Calculated properties

## α-quartz SiO2 in P3221, Hf on Si's site next to interstitial F, net spin 1 μB at charge 0 and 0 μB at charge -1, in a metastable form at charge -1
DD-r2SCAN results
remark: such values missed their lab check
relaxation energy (charge 0, from the geometry of charge -1): 1.81 eV
Huang Rhys factor (charge 0, from the geometry of charge -1): 48
effective phonon energy (charge 0, along the 0/-1 configuration coordinate): 33 meV
relaxation energy (charge -1, from the geometry of charge 0): 2.12 eV
Huang Rhys factor (charge -1, from the geometry of charge 0): 55
effective phonon energy (charge -1, along the 0/-1 configuration coordinate): 34 meV